Simulation summary

## Cu2O in Pn-3m, Cl on O's site next to a vacancy of O, charge +1, atom: Cu with 1 Cl at 2.28 Å and 3 Cu at 2.38 to 2.39 Å, 1.2 Å from the defect
HSE06 ΔSCF on r2SCAN geometries results
remark: such values missed their lab check, which had only other elements
binding-energy shift of the Cu 2p photoemission peak from its position in the defect-free material: 0.97 eV